First-principles data

amorphous indium gallium zinc oxide with an atomic ratio of In:Ga:Zn = 5:1:6, Zn atom (neighbours O at 2.00, 2.01, 2.09 and 2.21 Å; H at 1.71 Å; nearest metal Zn at 2.85 Å; 1.71 Å from the defect) at interstitial H (charge -1; as H on metal; nearest metals Zn at 1.7 Å, In at 1.9 Å, Zn at 2.2 Å, Zn at 3.3 Å and Zn at 3.3 Å)
functional: r2SCAN ΔSCF
remark: not checked against measurements; a learned potential made the glass; usually not the lowest form at this charge; without the cell's charged background, about 0.2 eV higher per unit of positive charge
XPS chemical shift ΔE_b of the Zn 2p level relative to its mean in the defect-free film: 0.02 eV